Simulation summary

## (10-10) ScTi surface (space group P-6m2, hexagonal)
r²SCAN+rVV10 results
surface formation energy: 1.66 J/m²

## Ca3SnSe4 (space group P4/mmm)
DFT (r2SCAN) results
formation energy from the elements: -1.84 eV atom⁻¹

## Ni3(O2)4 (space group R-3)
DFT (r2SCAN) results
net magnetization after relaxing the spin orientations: 0.00 T
stabilisation of the most favourable collinear or non-collinear magnetic structure with respect to FM: 25 meV per magnetic atom

## tetragonal Pr$_2$NiO$_4$ (space group I4/mmm, tetragonal)
r²SCAN+U results
remark: 4f moments left out
total magnetic moment per atom: 0.00 Bohr magnetons per atom